[HSE06] 4H-carborundum (No. 186), pair made of a native C interstitial and Al on the Si site, 4H polytype, charge 0, spin 1/2, on the quasi-cubic site of Si, about Cs symmetry, nucleus: C with 4 Si at 1.86 to 1.90 Å, 3.02 Å from the atom with the most spin, mean of 2 alike: isotropic ¹³C hyperfine coupling constant = 9.82 MHz, anisotropic ¹³C HFC A_aniso (A∥ = A_iso + 2A_aniso) = 1.90 MHz, spin density integrated over the atom's Voronoi cell = 0.017 electrons, s-orbital spin population in the atom's PAW sphere = 0.002 electrons, integrated p spin density inside the atomic PAW sphere = 0.009 electrons